First-principles data

compound; space group; system; theory; remark; result
a-Al2O3/β-Ga2O3(-201); -; "Ga atom (bonded to 1 H at 1.75 Å and 3 O at 1.79 to 1.83 Å; bonded to the added H; 0.5 Å into the β-Ga2O3 from the interface) at an O vacancy with added H (charge +1; 1.0 Å into the β-Ga2O3 from the interface) in a stack"; r²SCAN ΔSCF on HSE06 geometries; "atoms' shifts narrowly missed their lab check; one small model of the interface; the glass has partly ordered"; Ga 2p core-level shift relative to the same atom in the defect-free structure 0.80 eV
interstitial-type H defect near the boundary of non-crystalline HfO2 on non-crystalline SiO2; -; d = 3.8 Å from interface 1 into a-HfO2, bonding: 1 O (q = +1), 3 Hf (q = -1); HSE06 hybrid DFT; "one site in one model; this method missed its lab check; includes rebonding"; mass-weighted atomic displacement on charge capture or emission, ΔQ (+1/-1) 7.8 amu^½ Å
alpha-quartz silicon(IV) oxide; P3221, #154; complex formed by a hydrogen interstitial defect and magnesium substituting for silicon (H_{i}–Mg_{Si}), spin state with total moment 0 μB for defect charge +1 and 1 μB for defect charge 0, metastable form of the defect at charge +1; r2SCAN meta-GGA; "it has rearranged away from the named sites; such values missed their lab check"; lattice relaxation energy in charge state 0, starting from the relaxed structure of charge state +1 4.88 eV
vapor-phase oxidative addition (OA) step Ni(CO)3 + CH3CH2I → Ni(C2H5)I(CO)3; -; -; ωB97X-D3(BJ); -; "Hirshfeld charge q_Ni in reactant 1 -0.04 e; reacting C-I bond distance in reactant 2 2.13 Å; second-reactant Mayer bond order for the C–I bond that undergoes reaction 1.03; reaction-site C charge in the second reactant from Hirshfeld population analysis -0.08 e"
beta-trisilicon tetranitride; P63/m, #176; tantalum interstitial defect (Ta_{i}), charge +2, spin 3/2, about S6 symmetry, nucleus: Si with 4 N at 1.73 to 1.74 Å, 5.76 Å from the atom with the most spin, mean of 6 alike; HSE06 hybrid DFT; the isotropic part lacks core polarization; "smallest-magnitude principal value of the ²⁹Si hyperfine tensor -0.20 MHz; intermediate-magnitude principal value of the ²⁹Si hyperfine tensor -0.24 MHz; silicon-29 hyperfine interaction along the principal axis of strongest coupling -0.53 MHz"
monoclinic hafnium(IV) oxide; P21/c, #14; complex formed by an oxygen-site vacancy and an oxygen-site vacancy (VO–VO), global-minimum configuration found for each charge state; HSE06 hybrid DFT; "the supercell may bias an open shell's anisotropy; not checked against measurements"; "formation energy relative to the unstrained crystal at -1.5% hydrostatic volume strain, charge +1, Fermi energy at the valence band edge -64 meV; formation energy relative to the unstrained crystal at +1.5% hydrostatic volume strain, charge +1, Fermi energy at the valence band edge 38 meV; change in defect formation energy at -2% biaxial strain in the (001) plane for charge state +1, with the Fermi level at the VBM -174 meV; change in defect formation energy at +2% biaxial strain in the (001) plane for charge state +1, with the Fermi level at the VBM 8 meV; formation energy change ΔE_form at the VBM for defect charge +1 (uniaxial stress ∥ [100], -1% strain) -35 meV; formation energy change ΔE_form at the VBM for defect charge +1 (uniaxial stress ∥ [100], +1% strain) 25 meV"
regular Si-N bond near the interface of Si2N2O on Si(001); -; 2.2 Å into the amorphous Si2N2O from interface 1, total charge 0, reaction: Si-N + H2 → Si-H + H-N; r²SCAN + harmonic transition-state theory; "one path at one site in one model; only H's modes are counted, with one too many at the saddle; no tunnelling; not checked against measurements"; "KIE (kH/kD) of the forward reaction at 125 °C 0.8; KIE (kH/kD) of the forward reaction at 400 °C 0.9; deuterium kinetic isotope effect (kH/kD) for the backward reaction at 125 °C 1.9; deuterium kinetic isotope effect (kH/kD) for the backward reaction at 400 °C 1.2"
diarsenic triselenide; C2/m, #12; nitrogen interstitial defect (N_{i}); r²SCAN+rVV10; "a lower state may be missing; the spin is unsure"; "number of unpaired electrons (q = +3) 0.0; number of unpaired electrons (q = +1) 0.0; number of unpaired electrons (q = 0) 1; number of unpaired electrons (q = -1) 0.0"
reaction dmpd* + O* → CH3C(CH2)CC(CH2)CH3* + OH* on Ru(10-11); -; dmpd: 2,4-dimethylpentadienyl; optB88-vdW//rev-vdW-DF2; the same calculation in rev-vdW-DF2 missed its lab check; Ea relative to separately adsorbed reactants 1.41 eV
loss of neutral PF3 from Ni(PF3)3⁻ to form Ni(PF3)2⁻ in the gas phase; -; -; ωB97M-V//ωB97X-D3(BJ); "not checked against measurements; the double hybrid and the other functionals disagree"; E_diss at 0 K 2.25 eV
CCCCC on the Co/Si-terminated (100) surface of CoSi; -; -; RPBE//rev-vdW-DF2; the same calculation in rev-vdW-DF2 missed its lab check; reaction energy of formation from gaseous CH4 and gaseous H2 11.39 eV
amorphous phase of In-Ga-Zn-O with 10:1:1 cation stoichiometry; -; "O atom (bonded to 3 In; 3.84 Å from the defect) at an O vacancy (charge 0; the missing O was bonded to 3 In; nearest metals In at 1.8 Å, In at 1.8 Å, In at 3.0 Å, In at 3.2 Å and In at 3.5 Å)"; r2SCAN meta-GGA; "such values missed their lab check; a learned potential made the glass"; "nuclear quadrupole coupling constant C_Q of ¹⁷O 5.73 MHz; electric field gradient asymmetry parameter 0.57"
a free-standing (111) film of 5 cation layers cut from polar orthorhombic (Pca21) Hf0.5Zr0.5O2; -; polar axis c, Hf and Zr in alternate planes, with 6 H2O taken up on each face per 45 Å² cell; r²SCAN+rVV10; "not checked against measurements; some molecules are loosely bound and turn easily; sensitive to the arrangement of H; the k-mesh can miss a band edge"; "bulk-referenced electron affinity (positive polarization face) 0.50 eV; electron affinity of the P− face measured from the bulk EC 3.25 eV"
gas-phase electron-impact dissociative ionization SnH3(CF3) + e⁻ → CF3⁺ + SnH3 + 2e⁻; -; -; CCSD(T)//ωB97X-D3(BJ); not checked against measurements; thermodynamic energy threshold E_thr at 0 K 11.92 eV
Al2O3 on indium-terminated (001) InAs; -; mean line of the regular As atoms inside the InAs in a stack; PBEsol on HSE06 geometries; one small model of the interface; standard deviation of the initial-state As 3d core-level shift across atoms 0.03 eV
gaseous Sn(SH)3⁻; -; singlet, anion of: tris(sulfanyl)tin; ωB97X-D3(BJ); -; "Hirshfeld charge of the tin atom 0.04 e; Hirshfeld charge per sulfanyl ligand -0.36 e"
orthorhombic Hf0.5Zr0.5O2(100)/amorphous Al2O3 stack; -; model's 20 Al atoms bonded to five O in the amorphous Al2O3 in a stack; PBEsol on HSE06 geometries; "atoms' shifts narrowly missed their lab check; one small model of the interface; the alloy is an ordered stand-in; the frozen core made Al's shifts 12% off in test molecules"; "average initial-state aluminum 2p core-level binding energy shift with respect to the mean line position within the amorphous Al2O3 0.07 eV; minimum Al 2p binding energy shift without final-state screening, measured from the average line inside the amorphous Al2O3 -0.27 eV; maximum initial-state Al 2p XPS chemical shift, measured from the mean peak position inside the amorphous Al2O3 0.62 eV"
hydrogen-passivated Si(100)-2×1 surface with a single H on every dimer atom; -; "O atom (in C7H7O; bonded to C, and to Si of the surface) of reacted benzaldehyde (turned into C7H7O (with H from the slab, on Si)), adsorbed at an areal density of 0.85/nm²"; r²SCAN ΔSCF on r²SCAN+rVV10 geometries; "its lab check passed, but had no case like this; other products may be lower"; O 1s core-electron binding energy (CEBE) from the adsorbate-free substrate's vacuum level on a scale anchored to one measured line 536.29 eV
Ge–H bond breaking by F⁻ attack on GeH(SiH3)2-H in water (cluster model for SiGe); -; with 3 extra water molecules treated explicitly, 1 mol L⁻¹ etchant, direct pathway involving no adduct; r²SCAN-D4/SMD//B3LYP-D4; "this method missed its lab check; ωB97M-V's barriers for Ge and SiGe are far above those from measured etch rates"; "Gibbs free energy barrier at 25 °C (largest rise from the reactants or any preceding minimum) 179.8 kJ/mol; log10 of the per-bond transition state theory rate in s⁻¹ at 25 °C in 1 M etchant -18.7"
bare Cu(111); -; "reaction HfCp(NMe2)3 → Hf(C5H5)(NMe2)2* + NMe2* (HfCp(NMe2)3 = (cyclopentadienyl)tris(dimethylamido)hafnium) at a full inhibitor layer of 3-hexyne (bound by hexyne → C6H9* + ½ H2; 2.7 per nm²), less one molecule per cell,, 1.48 nm² cell"; r²SCAN+rVV10; "an unconfirmed saddle; the inhibitors move aside, over an unknown barrier"; "Hf–N distance between the reacting atoms in the transition state 3.17 Å; Hf–Cu distance between the reacting atoms in the transition state 2.89 Å; N–Cu distance between the reacting atoms in the transition state 1.95 Å"
InGaZnO4 (amorphous, low density, 4.75 g/cm³); -; "O atom (bonded to 2 In and 1 Ga; 3.94 Å from the defect) at an O vacancy (charge +2; the missing O was bonded to 2 In and 1 Ga; nearest metals Ga at 1.7 Å, In at 2.5 Å, In at 2.7 Å, Zn at 3.1 Å and In at 3.4 Å)"; r2SCAN meta-GGA; "not checked against measurements; a learned potential made the glass; without the cell's charged background, about 0.2 eV higher per unit of positive charge; with the core hole its sign may differ"; "initial-state O 1s core-level binding energy shift relative to the O average in the defect-free film 0.29 eV; change in the atom's initial-state O 1s binding energy on introducing the defect -0.14 eV"
h-BN (monolayer, free-standing), defect: Ti_N; -; -; r²SCAN+rVV10; "the same atoms are lower as another defect; the conduction band edge is a weakly bound state; such values missed their lab check"; "(+/2+) CTL below the CBM 6.33 eV; (0/+) CTL below the CBM 3.87 eV; (-/0) CTL below the CBM 1.39 eV"
2×2 In adatom structure of clean InN(0001); -; neutral Mg atom on In's site, 1.30 nm² slab cell; HSE06-D3(BJ)//r²SCAN+rVV10; "r2SCAN+rVV10 missed its lab check; includes a rearrangement of the surface; the polar slab has an unscreened field"; segregation energy from the fifth atomic layer to the top atomic layer (a site that bears an adatom) (negative if favourable) -0.62 eV
electron-induced heterolysis AlCl(OH)2 → AlCl(OH)⁺ + OH⁻ in the gas phase; -; -; B2GP-PLYP-D3(BJ)//ωB97X-D3(BJ); not checked against measurements; thermodynamic energy threshold E_thr at 0 K 11.24 eV
amorphous Al2O3 surface with an OH density of 7.2 nm⁻²; -; full inhibitor layer of aniline (bound by aniline + OH* → C6H6N* + H2O), surface cell area 1.11 nm², 4.5 molecules nm⁻²; HSE06-D3(BJ)//r²SCAN+rVV10; "r2SCAN+rVV10 missed its lab check on layers' densities and losses; one patch of a glass that a learned potential made; the full layer is unfavourable at 200 °C and 100 Pa; the slab has a lower form"; "average ΔE of reaction per molecule 0.17 eV; reaction energy for refilling the vacancy left by the most weakly bound molecule 0.28 eV"
a-ZrO2/a-Al2O3 stack; -; "O atom (bonded to 3 Zr at 2.05 to 2.17 Å; 2.3 Å from the defect's centre; 0.8 Å into the amorphous ZrO2 from the interface) at interstitial H (charge -1; 0.1 Å into the amorphous Al2O3 from the interface) in a stack"; HSE06 ΔSCF; "atoms' shifts narrowly missed their lab check; one small model of the interface"; O 1s core-level shift relative to the same atom in the defect-free structure -0.12 eV
reaction hfac* + O* → CF3C(O)CC(CF3)O* + OH* on Ir(111); -; hfac: hexafluoroacetylacetonate; harmonic transition-state theory on r²SCAN+rVV10//rev-vdW-DF2; the same calculation in rev-vdW-DF2 missed its lab check on barriers; "log₁₀(k1/s⁻¹), forward step, per site with θ = 1 for each adsorbed reactant, T = 200 °C 0.1; log₁₀(k1/s⁻¹), forward step, per site with θ = 1 for each adsorbed reactant, T = 300 °C 2.5; log₁₀(k1/s⁻¹), forward step, per site with θ = 1 for each adsorbed reactant, T = 400 °C 4.2; log₁₀(k_−1/s⁻¹), reverse step, per site with θ = 1 for each reacting adsorbate, T = 300 °C 3.7"
amorphous Ga-Zn-O with Ga:Zn = 5:1; -; "O atom (bonded to 3 Ga; 2.73 Å from the defect) at interstitial H (charge +1; as a hydroxyl; nearest metals Ga at 2.3 Å, Ga at 2.4 Å, Ga at 2.5 Å, Ga at 2.5 Å and Ga at 3.1 Å)"; LAK on r²SCAN geometries; "such values missed their lab check; a learned potential made the glass"; nuclear quadrupole coupling constant C_Q of ¹⁷O 5.73 MHz
gas-phase dissociation SiCpH3⁺ → SiH3 + Cp⁺; -; -; ωB97M-V//ωB97X-D3(BJ); not checked against measurements; E_diss at 0 K 3.18 eV
F-covered bixbyite In2O3(111) with 3.4 F atoms per nm²; -; ligand transfer F* + HCl → Cl* + HF, which hands Cl to a top In atom (originally bonded to 3 O and 3 F), lateral cell area of 1.78 nm²; transition-state theory on rev-vdW-DF2//r²SCAN+rVV10; "r2SCAN+rVV10 missed its lab check on barriers; a barrierless path may exist"; "log10 r (r in s⁻¹ per free site) from the gas phase at 1 Torr, 150 °C -0.3; log10 r (r in s⁻¹ per free site) from the gas phase at 1 Torr, 250 °C 0.2; log10 r (r in s⁻¹ per free site) from the gas phase at 1 Torr, 350 °C 0.6; log10 of the surface reaction rate constant in s⁻¹ at 150 °C, from the adsorbed state 7.2"
decomposition of surface-bound CH3CH2O to surface-bound CH3CHO and hydrogen adatom on Rh(111); -; -; r²SCAN+rVV10//rev-vdW-DF2; "the same calculation in rev-vdW-DF2 missed its lab check; the slab's lower magnetic state isn't used"; reaction barrier measured from the adsorbed reactant 0.56 eV
CH3C(C)CH2* dissociation to CH3CC* + CH2* on Al3Ta(110)-Al; -; -; r²SCAN+rVV10//rev-vdW-DF2; not checked against measurements; surface reaction energy ΔE, each adsorbate in its own cell 0.48 eV